DFT results

At the PET-MAD-S 1.6 (machine-learned potential) level, ZnSnN2 in P-6m2 ([1-100] axis strained uniaxially by +1%) shows an atomic volume of 12.8 Å3/atom. At the GGA-PBEsol level, K2AgFeF6 in Fm-3m (remark: not the ground state) shows a largest single-site spin moment (m_max) of 4.136 μ_B.